Computed values

a-In-Ga-O (cation ratio In:Ga = 1:1), Ga atom (bonded to 4 O at 1.85 to 1.94 Å), quenched, defect-free, sample ID 1 / HSE06 on r2SCAN geometries (remark: such values missed their lab check; a learned potential made the glass; the sign means little, as η is near 1) / ⁷¹Ga quadrupolar coupling constant C_Q: 11.6 MHz
Sb in place of one Co atom 4.0 Å below the ferromagnetic Co(0001) surface / RPBE on rescaled rev-vdW-DF2 geometries (remark: the same calculation in rev-vdW-DF2 missed its lab check on pure metals) / Sb_Co defect formation energy with chemical potentials from gas-phase SbH₃ minus 3/2 H₂ for Sb and the ferromagnetic elemental solid for Co: -0.23 eV
gaseous MoFCl5⁺, doublet, cation of: pentachlorofluoromolybdenum / ωB97X-D3(BJ) / zero-point energy: 0.263 eV / lowest normal-mode frequency (harmonic): 49 cm^-1 / highest ν_harm: 713 cm^-1
gas-phase dissociative ionization e⁻ + AlMe2(iBu) → AlMe(iBu)⁺ + CH3 + 2 e⁻ / CCSD(T)//ωB97X-D3(BJ) (remark: not checked against measurements) / Eth (thermochemical, 0 K): 9.38 eV
otherwise H-terminated Si(110), band of the Si-Si stretch of SiH3 bonded to Si (mixed with the Ge-Si stretch of SiH2 bonded to Ge and Si; one mode per cell) at the reacting site after the step Si2H6(g) → Si2H5* + H* (at two bonded surface atoms (bare Ge and bare Ge)), 1.3 nm² surface cell / r2SCAN+rVV10 (remark: the product may have lower forms) / harmonic vibrational wavenumber ν̃: 450 cm^-1
a-Ga₂O₃, Ga atom (neighbours O at 1.87, 1.88, 1.93, 1.98 and 2.02 Å; nearest metal Ga at 2.82 Å; 2.64 Å from the defect) at interstitial H (charge +1; as a hydroxyl; nearest metals Ga at 2.5 Å, Ga at 2.6 Å, Ga at 2.9 Å, Ga at 3.0 Å and Ga at 3.3 Å) / HSE06 ΔSCF on r2SCAN geometries (remark: not checked against measurements; a learned potential made the glass; without the cell's charged background, about 0.2 eV higher per unit of positive charge) / EB(Ga 2p) − ⟨EB(Ga 2p, defect-free film)⟩: 0.36 eV
wurtzite beryllium oxide (P6₃mc), Ru on the Be site / DD-RSH-CAM / nearest-neighbour distance dNN of Ru (neighbour: O), charge +3: 1.73 Å / distance of the Ru atom from the lattice site, charge +3: 0.30 Å / nearest-neighbour distance dNN of Ru (neighbour: O), charge +2: 1.82 Å / distance of the Ru atom from the lattice site, charge +2: 0.25 Å / nearest-neighbour distance dNN of Ru (neighbour: O), charge +1: 1.90 Å / distance of the Ru atom from the lattice site, charge +1: 0.29 Å
dried amorphous SiO2, with strained, exposed Si and 1.4 free OH per nm², reaction O-H* + GeCl4 → O-GeCl3* + HCl, 1.45 nm² cell / ωB97M-V//r2SCAN+rVV10 with a CCSD(T) cluster correction (remark: not checked against measurements; one patch of a glass that a learned potential made; the slab has a lower form) / energy change of reaction from isolated reactants to adsorbed products: -0.47 eV / reaction energy to the fully separated products, referenced to the separated reactants: -0.21 eV / energy required to desorb the gaseous product: 0.27 eV